Calculated properties

## Tl₃HgRu₄O₁₄ (R-3m), neutral V_O
DFT (r2SCAN) results
net moment change per monovacancy (ΔM_vac): -0.80 Bohr magnetons

## lithium manganese phosphate (Cmcm), Hᵢ
r2SCAN+U results
interstitial hydrogen binding energy: -2.56 eV
effective volume of one added hydrogen atom: 7.5 Å3
Δμ_tot of the cell upon incorporation of a single H atom: 1 Bohr magnetons